DFT results

MACE-MPA-0 (machine-learned potential) run on NiIn5 in I4/mcm finished: compression modulus = 52 GPa
PET-OMat-S (machine-learned potential) run on Cs4Au2BiP in Amm2 finished: compression modulus = 13 GPa